Relaxed structures from a DFT study of B on Si's site next to a vacancy of O in Si2N2O (Cmc21)

They can include metastable forms and reference structures, such as a clean host or a free molecule. Learned potentials proposed many of the starting structures, and made any amorphous part.

A periodic cell (BN64O31Si63, charge +1), relaxed in HSE06:
159
Lattice="-4.4433 -8.2584 -9.7141 4.4433 8.2584 -9.7141 13.33 2.7528 0" pbc="T T T"
N 1.943 -0.671 -17.756
N 6.403 2.077 -17.76
N 11.379 2.075 -17.754
O 8.892 1.145 -17.218
O 13.326 3.905 -17.231
Si 1.57 0.832 -16.997
Si 7.316 0.834 -16.993
Si 10.465 0.825 -17.002
Si 11.755 3.587 -17.013
N 2.473 -2.04 -15.306
N 1.942 0.693 -15.329
N 6.933 0.678 -15.325
N 10.873 0.675 -15.331
N 2.492 3.414 -15.297
N 6.392 3.427 -15.331
N 11.378 3.44 -15.328
O 8.898 -1.125 -14.819
O 4.44 1.596 -14.784
O 8.875 4.367 -14.798
O 0.018 -1.101 -14.644
Si 7.323 -0.825 -14.568
Si 10.475 -0.843 -14.59
Si 6.014 1.921 -14.568
Si 11.763 1.932 -14.583
Si 7.289 4.688 -14.586
Si 10.442 4.702 -14.634
Si 1.608 -0.77 -14.503
Si 2.865 1.901 -14.54
N 2.465 -3.399 -12.905
N 6.401 -3.445 -12.897
N 6.955 -0.686 -12.894
N 10.848 -0.712 -12.911
N 6.411 2.072 -12.9
N 11.312 2.056 -12.9
N 6.913 4.829 -12.911
N 10.821 4.862 -12.926
N 15.267 7.536 -12.891
N 2.071 -0.558 -12.846
N 2.488 1.963 -12.842
O 0 -4.37 -12.385
O 4.469 -1.626 -12.369
O 8.896 1.137 -12.352
O 4.423 3.843 -12.396
O 8.867 6.639 -12.378
Si -1.562 -4.71 -12.143
Si 1.576 -4.667 -12.144
Si 2.893 -1.915 -12.137
Si 6.04 -1.937 -12.138
B 2.199 0.721 -12.112
Si 10.443 0.739 -12.122
Si 7.308 0.822 -12.137
Si 2.848 3.528 -12.135
Si 11.203 3.492 -12.1
Si 6.003 3.574 -12.148
Si 7.283 6.333 -12.148
Si 10.437 6.394 -12.126
N 2.089 0.671 -10.644
N -1.944 -4.839 -10.471
N 1.951 -4.826 -10.475
N 6.93 -4.83 -10.469
N 2.485 -2.083 -10.483
N 6.415 -2.076 -10.467
N 6.945 0.684 -10.467
N 10.875 0.655 -10.467
N 2.497 3.44 -10.464
N 6.396 3.441 -10.477
N 11.282 3.434 -10.456
N 6.915 6.193 -10.477
N 10.827 6.2 -10.465
N 11.386 8.942 -10.475
N 15.273 8.934 -10.468
O 4.442 -3.887 -9.956
O 8.902 -1.131 -9.951
O 0.01 -1.012 -10.013
O 8.863 4.391 -9.95
O 4.435 7.116 -9.951
O 13.328 7.102 -9.952
O 0.005 -6.661 -9.948
O 4.465 1.627 -9.945
Si 1.608 -0.78 -9.803
Si -1.568 -6.345 -9.708
Si 1.576 -6.331 -9.715
Si 2.867 -3.581 -9.717
Si 6.015 -3.58 -9.717
Si 10.476 -0.852 -9.693
Si 7.325 -0.824 -9.713
Si 2.886 1.927 -9.748
Si 6.033 1.935 -9.71
Si 11.771 1.909 -9.704
Si 7.28 4.697 -9.708
Si 10.412 4.734 -9.661
Si 6.004 7.439 -9.712
Si 11.765 7.444 -9.705
Si 14.902 7.428 -9.713
Si 16.192 10.181 -9.716
N 1.952 -0.656 -8.109
N 2.47 2.068 -8.082
N -1.95 -6.187 -8.038
N 2.485 -3.429 -8.05
N 6.385 -3.427 -8.039
N 6.943 -0.67 -8.044
N 10.848 -0.692 -8.026
N 6.416 2.088 -8.043
N 11.39 2.068 -8.043
N 6.92 4.846 -8.034
N 10.832 4.836 -8.02
N 11.376 7.584 -8.037
N 15.278 7.578 -8.043
O -0.001 -4.368 -7.51
O 4.435 -1.595 -7.541
O 8.901 1.144 -7.53
O 4.438 3.878 -7.541
O 13.319 3.902 -7.527
O 8.88 6.654 -7.504
Si -1.567 -4.694 -7.26
Si 1.575 -4.677 -7.289
Si 2.855 -1.908 -7.321
Si 6.007 -1.907 -7.306
Si 1.567 0.827 -7.311
Si 7.326 0.839 -7.289
Si 10.467 0.818 -7.277
Si 2.865 3.567 -7.309
Si 6.012 3.588 -7.285
Si 11.754 3.578 -7.271
Si 7.299 6.353 -7.267
Si 10.454 6.352 -7.261
N 2.479 -2.068 -5.643
N 6.385 -2.051 -5.627
N 1.958 0.674 -5.641
N 6.947 0.697 -5.617
N 10.838 0.667 -5.606
N 2.495 3.417 -5.633
N 11.359 3.423 -5.61
N 6.385 3.451 -5.613
N 10.846 6.186 -5.6
O 8.88 -1.155 -5.093
O -0.006 -1.135 -5.114
O 4.452 1.604 -5.096
O 8.874 4.385 -5.089
Si 1.567 -0.824 -4.875
Si 7.313 -0.809 -4.867
Si 10.455 -0.839 -4.85
Si 2.876 1.912 -4.871
Si 6.022 1.94 -4.86
Si 11.753 1.918 -4.853
Si 7.299 4.702 -4.857
Si 10.451 4.677 -4.849
N 1.942 -0.68 -3.201
N 6.928 -0.669 -3.192
N 2.495 2.057 -3.197
N 6.411 2.088 -3.19
N 11.387 2.051 -3.18
O 8.897 1.127 -2.68
O 13.328 3.892 -2.666
Si 1.569 0.822 -2.433
Si 7.324 0.843 -2.431
Si 10.467 0.802 -2.428
Si 11.757 3.565 -2.426
N 1.95 0.679 -0.761

A periodic cell (BN64O31Si63, net moment 1 μB), relaxed in HSE06:
159
Lattice="-4.4433 -8.2584 -9.7141 4.4433 8.2584 -9.7141 13.33 2.7528 0" pbc="T T T"
N 1.948 -0.679 -17.754
N 11.368 2.077 -17.765
N 6.402 2.061 -17.743
O 13.324 3.899 -17.253
O 8.884 1.132 -17.22
Si 1.566 0.832 -17.005
Si 7.313 0.813 -16.977
Si 10.461 0.827 -17.001
Si 11.743 3.596 -17.032
N 11.365 3.437 -15.355
N 2.494 -2.07 -15.322
N 1.941 0.687 -15.333
N 6.932 0.66 -15.298
N 10.837 0.675 -15.33
N 2.495 3.442 -15.329
N 6.397 3.418 -15.322
O 8.885 -1.151 -14.786
O -0.008 -1.135 -14.812
O 4.434 1.606 -14.809
O 8.883 4.372 -14.819
Si 1.565 -0.821 -14.577
Si 10.46 -0.83 -14.567
Si 2.861 1.931 -14.574
Si 6.008 1.913 -14.565
Si 11.745 1.933 -14.584
Si 7.309 4.671 -14.571
Si 10.458 4.682 -14.585
Si 7.307 -0.852 -14.539
N 2.467 -3.43 -12.893
N 1.935 -0.665 -12.904
N 10.849 -0.682 -12.899
N 6.381 2.03 -12.892
N 2.478 2.082 -12.903
N 11.354 2.079 -12.912
N 6.939 4.804 -12.897
N 10.835 4.828 -12.912
N 15.297 7.594 -12.903
N 6.511 -3.315 -12.849
N 6.936 -0.793 -12.84
O 0.005 -4.372 -12.362
O 8.867 1.091 -12.389
O 4.449 3.877 -12.387
O 13.316 3.898 -12.377
O 8.884 6.637 -12.378
Si -1.569 -4.682 -12.139
Si 1.577 -4.689 -12.132
B 6.62 -2.033 -12.112
Si 2.866 -1.916 -12.139
Si 1.561 0.839 -12.141
Si 7.29 0.771 -12.133
Si 10.45 0.823 -12.147
Si 2.873 3.585 -12.146
Si 6.021 3.553 -12.142
Si 11.742 3.58 -12.148
Si 7.313 6.316 -12.142
Si 10.459 6.33 -12.147
N 6.528 -2.088 -10.641
N -1.947 -4.826 -10.468
N 1.977 -4.834 -10.464
N 6.94 -4.835 -10.482
N 2.464 -2.07 -10.462
N 1.945 0.686 -10.471
N 6.937 0.685 -10.463
N 10.841 0.689 -10.475
N 2.495 3.435 -10.474
N 6.392 3.428 -10.469
N 11.365 3.437 -10.476
N 6.93 6.179 -10.471
N 10.839 6.186 -10.474
N 11.38 8.932 -10.471
N 15.282 8.939 -10.475
O 4.46 -3.819 -9.99
O 4.444 7.118 -9.951
O 0.01 -6.64 -9.942
O -0.012 -1.125 -9.941
O 8.906 -1.122 -9.941
O 4.44 1.608 -9.949
O 8.882 4.366 -9.95
O 13.332 7.114 -9.946
Si 6.045 -3.541 -9.8
Si -1.565 -6.331 -9.71
Si 1.586 -6.337 -9.704
Si 2.882 -3.571 -9.716
Si 1.561 -0.817 -9.707
Si 7.324 -0.829 -9.747
Si 10.478 -0.818 -9.712
Si 2.868 1.928 -9.714
Si 6.014 1.923 -9.711
Si 11.745 1.939 -9.709
Si 7.308 4.675 -9.713
Si 10.455 4.683 -9.713
Si 6.019 7.429 -9.713
Si 11.758 7.428 -9.711
Si 14.906 7.432 -9.716
Si 16.199 10.183 -9.717
N 6.404 -3.407 -8.106
N 6.912 -0.683 -8.079
N -1.951 -6.181 -8.041
N 2.505 -3.442 -8.041
N 1.944 -0.678 -8.036
N 10.86 -0.669 -8.042
N 2.488 2.075 -8.042
N 6.394 2.075 -8.042
N 11.365 2.09 -8.034
N 6.934 4.828 -8.041
N 10.834 4.832 -8.043
N 11.377 7.576 -8.039
N 15.29 7.581 -8.046
O 0.011 -4.369 -7.521
O 4.435 -1.608 -7.518
O 8.882 1.121 -7.534
O 4.449 3.892 -7.505
O 13.324 3.9 -7.504
O 8.883 6.651 -7.518
Si -1.564 -4.674 -7.285
Si 1.583 -4.687 -7.282
Si 2.863 -1.928 -7.283
Si 6.012 -1.928 -7.307
Si 1.57 0.83 -7.279
Si 7.305 0.816 -7.303
Si 10.458 0.833 -7.286
Si 2.872 3.58 -7.283
Si 6.025 3.58 -7.279
Si 11.746 3.596 -7.267
Si 7.31 6.335 -7.283
Si 10.456 6.335 -7.283
N 2.474 -2.083 -5.614
N 6.403 -2.077 -5.636
N 1.96 0.676 -5.61
N 6.932 0.671 -5.628
N 10.833 0.695 -5.613
N 2.487 3.43 -5.614
N 6.43 3.432 -5.613
N 11.369 3.465 -5.59
N 10.836 6.197 -5.617
O -0.01 -1.126 -5.083
O 8.891 -1.14 -5.09
O 4.453 1.628 -5.103
O 8.913 4.392 -4.984
Si 1.569 -0.829 -4.855
Si 7.314 -0.832 -4.867
Si 10.464 -0.816 -4.858
Si 2.877 1.926 -4.857
Si 6.03 1.926 -4.862
Si 11.744 1.948 -4.857
Si 7.325 4.686 -4.837
Si 10.488 4.733 -4.793
N 1.961 -0.692 -3.186
N 6.929 -0.683 -3.195
N 2.505 2.067 -3.184
N 6.399 2.068 -3.187
N 11.35 2.105 -3.191
O 8.883 1.133 -2.667
O 13.355 3.872 -2.66
Si 1.597 0.815 -2.426
Si 7.311 0.82 -2.43
Si 10.458 0.838 -2.43
Si 11.777 3.592 -2.425
N 1.97 0.675 -0.754

A periodic cell (BN64O31Si63, charge -1), relaxed in HSE06:
159
Lattice="-4.4433 -8.2584 -9.7141 4.4433 8.2584 -9.7141 13.33 2.7528 0" pbc="T T T"
N 1.96 -0.675 -17.761
N 6.402 2.07 -17.756
N 11.378 2.079 -17.758
O 8.891 1.14 -17.222
O 13.334 3.892 -17.244
Si 1.579 0.827 -16.99
Si 7.316 0.826 -16.994
Si 10.471 0.839 -16.981
Si 11.763 3.58 -16.996
N 2.461 -2.071 -15.326
N 1.947 0.679 -15.326
N 6.932 0.678 -15.324
N 10.843 0.713 -15.304
N 2.494 3.429 -15.336
N 6.401 3.429 -15.327
N 11.381 3.442 -15.333
O 8.895 -1.13 -14.791
O 4.438 1.612 -14.835
O 8.894 4.359 -14.792
O -0.024 -1.135 -14.744
Si 7.314 -0.829 -14.571
Si 10.472 -0.803 -14.572
Si 6.003 1.923 -14.571
Si 7.319 4.674 -14.568
Si 1.56 -0.813 -14.525
Si 2.86 1.92 -14.538
Si 11.746 1.979 -14.506
Si 10.475 4.65 -14.532
N 2.498 -3.435 -12.891
N 6.405 -3.434 -12.909
N 1.952 -0.665 -12.887
N 6.916 -0.686 -12.903
N 10.867 -0.648 -12.905
N 2.504 2.07 -12.89
N 6.376 2.071 -12.896
N 11.271 2.185 -12.853
N 6.936 4.821 -12.898
N 15.29 7.587 -12.912
N 10.841 4.712 -12.838
O 0.009 -4.377 -12.378
O 4.441 -1.633 -12.361
O 8.857 1.115 -12.375
O 4.442 3.929 -12.367
O 8.917 6.601 -12.382
Si 1.239 0.901 -12.176
Si 2.865 3.559 -12.155
Si -1.568 -4.665 -12.146
Si 1.587 -4.682 -12.142
Si 2.847 -1.892 -12.142
Si 6.008 -1.934 -12.141
Si 7.284 0.819 -12.138
Si 10.44 0.847 -12.142
B 11.24 3.48 -12.114
Si 6.004 3.583 -12.138
Si 7.334 6.325 -12.145
Si 10.496 6.27 -12.135
N 11.261 3.412 -10.632
N -1.954 -4.825 -10.478
N 1.959 -4.829 -10.47
N 6.933 -4.823 -10.474
N 2.475 -2.07 -10.466
N 6.401 -2.079 -10.47
N 1.921 0.691 -10.473
N 6.918 0.672 -10.463
N 10.824 0.672 -10.483
N 2.492 3.444 -10.473
N 6.395 3.43 -10.467
N 6.932 6.189 -10.477
N 10.845 6.187 -10.463
N 11.376 8.933 -10.471
N 15.284 8.945 -10.475
O -0.019 -1.119 -9.959
O 0.003 -6.643 -9.95
O 4.442 -3.89 -9.943
O 8.883 -1.144 -9.939
O 4.434 1.622 -9.941
O 8.873 4.387 -9.945
O 4.445 7.127 -9.95
O 13.336 7.132 -9.935
Si 11.737 1.958 -9.798
Si 10.46 4.668 -9.752
Si -1.572 -6.329 -9.716
Si 1.579 -6.333 -9.714
Si 2.864 -3.567 -9.718
Si 6.015 -3.579 -9.709
Si 1.562 -0.795 -9.735
Si 7.308 -0.832 -9.704
Si 10.461 -0.826 -9.718
Si 2.841 1.91 -9.744
Si 6.002 1.925 -9.708
Si 7.302 4.683 -9.711
Si 6.021 7.437 -9.716
Si 11.761 7.429 -9.71
Si 14.915 7.435 -9.712
Si 16.199 10.187 -9.715
N 10.851 -0.677 -8.052
N 11.357 2.098 -8.104
N 10.855 4.822 -8.077
N -1.955 -6.183 -8.048
N 2.495 -3.436 -8.041
N 6.398 -3.433 -8.037
N 1.944 -0.686 -8.044
N 6.932 -0.69 -8.028
N 2.49 2.079 -8.049
N 6.397 2.069 -8.036
N 6.925 4.828 -8.04
N 11.376 7.58 -8.041
N 15.292 7.593 -8.036
O 0.005 -4.37 -7.528
O 4.445 -1.617 -7.5
O 8.888 1.134 -7.521
O 4.447 3.893 -7.513
O 13.331 3.891 -7.515
O 8.886 6.628 -7.51
Si -1.57 -4.681 -7.285
Si 1.579 -4.681 -7.285
Si 2.864 -1.925 -7.289
Si 6.017 -1.938 -7.26
Si 1.58 0.828 -7.298
Si 7.314 0.821 -7.279
Si 10.473 0.839 -7.314
Si 2.87 3.579 -7.292
Si 6.019 3.578 -7.278
Si 11.756 3.575 -7.307
Si 7.304 6.333 -7.273
Si 10.465 6.322 -7.3
N 2.492 -2.078 -5.613
N 6.401 -2.092 -5.582
N 1.96 0.684 -5.621
N 6.93 0.67 -5.607
N 10.86 0.682 -5.64
N 2.491 3.446 -5.617
N 6.406 3.428 -5.608
N 11.368 3.426 -5.634
N 10.858 6.176 -5.629
O 0.009 -1.127 -5.08
O 8.897 -1.124 -5.113
O 4.443 1.62 -5.09
O 8.884 4.384 -5.099
Si 1.587 -0.822 -4.859
Si 7.325 -0.837 -4.852
Si 10.476 -0.826 -4.869
Si 2.867 1.937 -4.863
Si 6.019 1.924 -4.853
Si 11.759 1.928 -4.865
Si 10.462 4.677 -4.866
Si 7.306 4.692 -4.848
N 1.986 -0.674 -3.191
N 6.953 -0.719 -3.178
N 2.481 2.089 -3.192
N 6.397 2.056 -3.181
N 11.369 2.077 -3.195
O 8.884 1.131 -2.665
O 13.335 3.876 -2.667
Si 1.584 0.828 -2.433
Si 7.313 0.803 -2.427
Si 10.462 0.821 -2.435
Si 11.756 3.577 -2.432
N 1.959 0.683 -0.763

A periodic cell (BN64O31Si63, charge +1), relaxed in DD-r2SCAN (31.1% exact exchange):
159
Lattice="-4.4162 -8.2106 -9.6588 4.4162 8.2106 -9.6588 13.2486 2.7369 0" pbc="T T T"
N 1.926 -0.669 -17.652
N 6.358 2.063 -17.656
N 11.315 2.061 -17.65
O 8.837 1.141 -17.123
O 13.244 3.886 -17.137
Si 1.559 0.828 -16.9
Si 7.271 0.83 -16.895
Si 10.4 0.821 -16.904
Si 11.684 3.566 -16.915
N 2.465 -2.026 -15.216
N 1.924 0.691 -15.239
N 6.896 0.677 -15.235
N 10.8 0.673 -15.24
N 2.482 3.396 -15.208
N 6.348 3.409 -15.241
N 11.314 3.421 -15.238
O 8.843 -1.121 -14.737
O 4.412 1.584 -14.7
O 8.822 4.34 -14.713
O 0.018 -1.1 -14.57
Si 7.279 -0.821 -14.483
Si 10.41 -0.839 -14.506
Si 2.846 1.89 -14.457
Si 5.976 1.91 -14.484
Si 11.692 1.919 -14.5
Si 7.246 4.659 -14.501
Si 10.38 4.674 -14.548
Si 1.597 -0.767 -14.421
N 2.456 -3.381 -12.829
N 6.356 -3.427 -12.82
N 6.918 -0.684 -12.817
N 10.776 -0.71 -12.835
N 2.051 -0.559 -12.772
N 2.473 1.953 -12.768
N 11.252 2.043 -12.823
N 6.366 2.057 -12.824
N 6.875 4.798 -12.835
N 10.756 4.831 -12.849
N 15.169 7.493 -12.815
O 0 -4.343 -12.316
O 4.441 -1.613 -12.301
O 8.843 1.133 -12.285
O 4.395 3.821 -12.328
O 8.814 6.599 -12.311
Si -1.552 -4.682 -12.073
Si 1.566 -4.639 -12.074
Si 2.876 -1.903 -12.067
Si 6.002 -1.925 -12.067
Si 10.38 0.736 -12.053
Si 7.266 0.818 -12.067
Si 2.83 3.509 -12.064
Si 5.965 3.554 -12.077
Si 7.24 6.296 -12.078
Si 10.375 6.357 -12.056
B 2.18 0.717 -12.041
Si 11.145 3.472 -12.028
N 2.068 0.669 -10.577
N -1.927 -4.809 -10.409
N 1.934 -4.796 -10.413
N 6.894 -4.8 -10.406
N 2.476 -2.069 -10.42
N 6.37 -2.061 -10.404
N 6.908 0.682 -10.404
N 10.803 0.654 -10.405
N 2.487 3.422 -10.402
N 6.351 3.424 -10.414
N 11.222 3.416 -10.394
N 6.879 6.16 -10.414
N 10.756 6.166 -10.403
N 11.322 8.892 -10.412
N 15.174 8.885 -10.405
O 0.009 -1.016 -9.953
O 0.005 -6.624 -9.894
O 4.415 -3.867 -9.902
O 8.847 -1.127 -9.897
O 4.438 1.615 -9.892
O 8.811 4.362 -9.896
O 4.408 7.072 -9.897
O 13.246 7.06 -9.897
Si -1.557 -6.309 -9.652
Si 1.566 -6.295 -9.659
Si 2.85 -3.561 -9.661
Si 5.978 -3.56 -9.66
Si 1.596 -0.778 -9.744
Si 7.281 -0.82 -9.656
Si 2.869 1.916 -9.691
Si 5.995 1.923 -9.654
Si 7.238 4.669 -9.652
Si 5.967 7.395 -9.656
Si 14.81 7.384 -9.657
Si 16.095 10.121 -9.659
Si 10.411 -0.848 -9.637
Si 11.699 1.897 -9.646
Si 10.349 4.705 -9.605
Si 11.693 7.401 -9.648
N 1.936 -0.655 -8.059
N -1.932 -6.154 -7.989
N 2.476 -3.411 -8.001
N 6.34 -3.409 -7.991
N 6.905 -0.668 -7.995
N 10.777 -0.689 -7.978
N 2.46 2.055 -8.033
N 6.372 2.074 -7.994
N 11.324 2.054 -7.994
N 6.884 4.816 -7.986
N 10.76 4.806 -7.971
N 11.312 7.538 -7.989
N 15.179 7.532 -7.994
O -0.001 -4.34 -7.469
O 4.408 -1.584 -7.5
O 8.846 1.139 -7.489
O 4.411 3.858 -7.5
O 13.238 3.881 -7.486
O 8.826 6.618 -7.464
Si 2.839 -1.896 -7.277
Si 5.97 -1.895 -7.263
Si 1.557 0.822 -7.267
Si 2.848 3.547 -7.266
Si -1.557 -4.666 -7.218
Si 1.565 -4.649 -7.246
Si 7.282 0.835 -7.246
Si 10.402 0.814 -7.234
Si 5.975 3.568 -7.243
Si 11.683 3.559 -7.228
Si 7.256 6.316 -7.225
Si 10.39 6.316 -7.218
N 2.47 -2.054 -5.607
N 6.342 -2.038 -5.592
N 1.941 0.672 -5.605
N 6.91 0.695 -5.582
N 10.767 0.666 -5.571
N 2.485 3.4 -5.598
N 6.341 3.433 -5.579
N 11.296 3.406 -5.575
N 10.774 6.152 -5.565
O -0.005 -1.131 -5.086
O 8.826 -1.149 -5.067
O 4.425 1.593 -5.069
O 8.82 4.357 -5.062
Si 1.557 -0.82 -4.846
Si 7.27 -0.804 -4.839
Si 10.391 -0.835 -4.821
Si 2.859 1.9 -4.842
Si 5.984 1.929 -4.831
Si 11.683 1.907 -4.824
Si 10.387 4.65 -4.82
Si 7.256 4.674 -4.828
N 1.926 -0.678 -3.18
N 6.89 -0.666 -3.171
N 2.485 2.043 -3.176
N 11.323 2.038 -3.159
N 6.366 2.074 -3.169
O 8.842 1.124 -2.667
O 13.247 3.872 -2.653
Si 1.559 0.818 -2.418
Si 7.28 0.839 -2.416
Si 10.402 0.8 -2.412
Si 11.687 3.546 -2.411
N 1.933 0.677 -0.753

A periodic cell (BN64O31Si63, net moment 1 μB), relaxed in DD-r2SCAN (31.1% exact exchange):
159
Lattice="-4.4162 -8.2106 -9.6588 4.4162 8.2106 -9.6588 13.2486 2.7369 0" pbc="T T T"
N 1.931 -0.677 -17.651
N 11.304 2.063 -17.661
N 6.358 2.048 -17.64
O 13.242 3.879 -17.157
O 8.829 1.129 -17.124
Si 1.556 0.828 -16.907
Si 7.269 0.809 -16.88
Si 10.396 0.823 -16.903
Si 11.673 3.576 -16.934
N 11.301 3.419 -15.265
N 2.484 -2.057 -15.234
N 1.925 0.684 -15.243
N 6.894 0.659 -15.209
N 10.766 0.673 -15.241
N 2.484 3.424 -15.239
N 6.353 3.401 -15.232
O -0.008 -1.131 -14.727
O 8.829 -1.146 -14.703
O 4.406 1.595 -14.728
O 8.829 4.345 -14.737
Si 1.556 -0.818 -14.492
Si 7.262 -0.848 -14.456
Si 10.394 -0.826 -14.484
Si 2.844 1.919 -14.49
Si 5.97 1.902 -14.482
Si 11.675 1.921 -14.5
Si 7.265 4.644 -14.487
Si 10.394 4.654 -14.501
N 2.463 -3.411 -12.817
N 6.463 -3.299 -12.775
N 6.894 -0.786 -12.767
N 1.925 -0.664 -12.828
N 10.778 -0.68 -12.823
N 6.337 2.018 -12.816
N 2.468 2.068 -12.827
N 11.288 2.066 -12.836
N 6.901 4.775 -12.821
N 10.765 4.799 -12.836
N 15.198 7.548 -12.828
O 0.006 -4.342 -12.296
O 8.811 1.086 -12.321
O 4.422 3.859 -12.319
O 13.236 3.873 -12.311
O 8.83 6.602 -12.312
Si -1.557 -4.653 -12.069
Si 1.568 -4.659 -12.062
Si 2.855 -1.904 -12.068
Si 1.552 0.834 -12.072
Si 7.245 0.769 -12.064
Si 10.384 0.819 -12.077
Si 5.982 3.535 -12.072
Si 2.856 3.565 -12.076
Si 11.672 3.56 -12.078
Si 7.269 6.281 -12.072
Si 10.395 6.295 -12.077
B 6.573 -2.021 -12.041
N 6.48 -2.074 -10.574
N -1.929 -4.795 -10.406
N 1.959 -4.803 -10.402
N 6.903 -4.805 -10.42
N 2.458 -2.055 -10.4
N 1.928 0.684 -10.409
N 6.899 0.683 -10.401
N 10.77 0.687 -10.413
N 2.484 3.418 -10.412
N 6.348 3.411 -10.408
N 11.303 3.42 -10.414
N 6.893 6.146 -10.409
N 10.768 6.153 -10.412
N 11.315 8.883 -10.409
N 15.183 8.889 -10.414
O 0.01 -6.604 -9.889
O 4.432 -3.806 -9.932
O -0.011 -1.123 -9.888
O 8.852 -1.118 -9.889
O 4.413 1.597 -9.896
O 8.828 4.338 -9.897
O 4.417 7.075 -9.897
O 13.25 7.071 -9.892
Si -1.555 -6.295 -9.654
Si 2.865 -3.551 -9.659
Si 6.006 -3.523 -9.742
Si 1.552 -0.814 -9.651
Si 7.28 -0.824 -9.691
Si 10.412 -0.814 -9.656
Si 2.851 1.916 -9.658
Si 5.976 1.912 -9.655
Si 11.675 1.927 -9.653
Si 7.265 4.648 -9.657
Si 10.39 4.655 -9.658
Si 5.981 7.386 -9.657
Si 11.686 7.385 -9.655
Si 14.814 7.389 -9.66
Si 16.101 10.123 -9.661
Si 1.575 -6.301 -9.648
N 6.36 -3.39 -8.056
N -1.935 -6.147 -7.993
N 2.494 -3.423 -7.992
N 1.927 -0.676 -7.989
N 6.875 -0.681 -8.03
N 10.788 -0.667 -7.995
N 2.478 2.061 -7.994
N 6.349 2.061 -7.994
N 11.302 2.076 -7.987
N 6.897 4.798 -7.993
N 10.762 4.802 -7.995
N 11.312 7.531 -7.991
N 15.191 7.536 -7.998
O 0.01 -4.341 -7.481
O 4.408 -1.596 -7.478
O 8.827 1.118 -7.494
O 4.421 3.873 -7.465
O 13.243 3.881 -7.465
O 8.828 6.616 -7.48
Si 5.974 -1.915 -7.265
Si 7.261 0.813 -7.26
Si 1.572 -4.658 -7.24
Si -1.555 -4.646 -7.243
Si 2.846 -1.916 -7.241
Si 1.559 0.827 -7.237
Si 10.393 0.829 -7.244
Si 2.855 3.561 -7.241
Si 5.986 3.561 -7.237
Si 11.676 3.576 -7.226
Si 7.266 6.299 -7.241
Si 10.391 6.299 -7.242
N 2.464 -2.068 -5.58
N 6.359 -2.063 -5.602
N 1.943 0.675 -5.576
N 6.895 0.67 -5.593
N 10.761 0.693 -5.579
N 2.476 3.412 -5.58
N 6.384 3.414 -5.579
N 11.306 3.447 -5.557
N 10.764 6.163 -5.583
O -0.01 -1.122 -5.057
O 8.836 -1.135 -5.064
O 4.425 1.616 -5.077
O 8.858 4.361 -4.965
Si 1.558 -0.824 -4.826
Si 7.27 -0.827 -4.838
Si 10.399 -0.812 -4.83
Si 2.86 1.914 -4.829
Si 5.992 1.915 -4.833
Si 11.673 1.936 -4.829
Si 7.281 4.658 -4.81
Si 10.422 4.705 -4.768
N 1.944 -0.689 -3.166
N 6.892 -0.68 -3.174
N 2.496 2.054 -3.163
N 6.355 2.056 -3.166
N 11.286 2.091 -3.171
O 8.829 1.13 -2.655
O 13.273 3.854 -2.648
Si 1.586 0.813 -2.412
Si 7.267 0.817 -2.415
Si 10.393 0.834 -2.416
Si 11.706 3.571 -2.411
N 1.952 0.673 -0.748
